{"compound": "the reaction SiH4* → SiH3* + H* on Ni/Si-terminated NiSi(010) (axes b < a < c)", "method": "rev-vdW-DF2", "Si–H distance in the transition state, breaking bond [Å]": 2.22, "rigid-slab imaginary frequency at the first-order saddle point, given as a positive number [1/cm]": 474, "transition-state net Bader charge of the adsorbate [e]": -0.01, "ΔZPE‡ (forward) [eV]": -0.05}